Task: estimate the DFT (PBE) result for HgSnSe2 [R-3m].
Answer: volume 25.8 Å³ per atom

Q: What does MACE-MPA-0 (machine-learned potential) give for WSnO4 [P4/mmm]?
A: The shear modulus (Hill average) is 92.08 GPa, the Young's modulus (Hill average) is 247.6 GPa, the Poisson's ratio (Hill average) is 0.344, the longitudinal speed of sound in a polycrystal is 6.412 km/s, the transverse speed of sound in a polycrystal is 3.125 km/s and the elastic Debye temperature is 473.5 K.